First-principles data

1. the transition state of the gas-phase oxidative addition Ir(MeCp) + CH3OH → IrH(CH3O)(MeCp), triplet path: ωB97X-D3(BJ) magnitude of the imaginary frequency 1346 cm-1, total Hirshfeld charge on the first reactant's atoms 0.03 e, net spin population on the first reactant's atoms 1.68
2. the reaction Ti(NH2)CpCl3* → TiCpCl3* + NH2* on N/Ti-terminated TiN(100): RPBE//rev-vdW-DF2 activation barrier from the adsorbed reactant 1.31 eV
3. S in the Σ = 5 (210) symmetric tilt boundary of fcc Cu, tilt axis [001], 1.17 solute atoms per nm²: DFT-PBEsol (remark: the same calculation in r2SCAN missed its lab check) segregation energy from its most stable site in bulk Cu (negative if bound) (most stable site) -1.08 eV
4. a-WO3 with 4.1 OH/nm² (W native oxide model), reaction O-H* + HfCl4 → O-HfCl3* + HCl, 1.46 nm² cell: r²SCAN+rVV10 (remark: one patch of a glass that a learned potential made) Bader charge of the reacting H atom at the transition state 0.46 e, Bader charge of the reacting Hf atom at the transition state 2.54 e, Bader charge of the reacting Cl atom at the transition state -0.48 e
5. Σ31 (651)[-111] symmetric tilt grain boundary in bcc Ta: DFT (r2SCAN) (remark: may depend on the cell's size) shortest Ta-Ta distance 2.61 Å
6. Si0.5Ge0.5(100)-(2×1):H (one H per dimer atom), etch step (*GeH)(*Si)2SiF + HF(g) + H2O(g) → (*Si)2SiF2 + *GeH2 + H2O(g) (HF breaking the Si-Ge dimer bond, with H2O as the proton's relay), at the Si that starts bonded to F at 1.62, Si at 2.35, Si at 2.36 and Ge at 2.46 Å, whose 2.46 Å bond breaks, 1.22 nm² cell: HSE06-D3(BJ)//r²SCAN+rVV10 with a ωB97M-V cluster correction (remark: r2SCAN+rVV10 missed its lab check on barriers; one random arrangement of the alloy) activation barrier (from the adsorbed state) 0.95 eV, transition-state energy (relative to the separated reactants) 0.19 eV, reverse barrier (from the adsorbed products) 1.91 eV, overall barrier (largest rise from any state to a later one, desorption included) 0.95 eV
7. the gas-phase addition MoO2Br2 + SiH4 → Mo(SiH3O)(OH)Br2: ωB97X-D3(BJ) activation entropy at 298 K and 1 bar (from separated reactants, singlet path) -147.3 J/(mol K), zero-point contribution to the activation enthalpy (from separated reactants, singlet path) -0.3 kJ/mol
8. am-InGaZnO4, In atom (with a share of the trapped electrons; neighbours O at 2.20, 2.25, 2.41 and 2.44 Å; nearest metal Zn at 2.67 Å; 2.06 Å from the defect) at an O vacancy holding one H (charge -1; as H on metal; the missing O was bonded to 2 In, 1 Ga and 1 Zn; nearest metals In at 2.1 Å, Ga at 2.1 Å, Zn at 2.2 Å, In at 2.3 Å and Zn at 3.3 Å): HSE06 ΔSCF on r²SCAN geometries (remark: not checked against measurements; a learned potential made the glass; it may ionize in a larger cell; metals trap two of the electrons, and in HSE06 such forms are almost never as stable as charge +1; without the cell's charged background, about 0.2 eV higher per unit of positive charge) core-level In 3d binding-energy shift (relative to its element's mean in the defect-free film) -0.67 eV